Calculated properties

Calculations on C6H12N4O6 in P2_1/c with r2SCAN+rVV10 yield a m* of holes at 16° from the normal to (100) of 10 m_0 and an effective hole mass parallel to b of 11 m_0.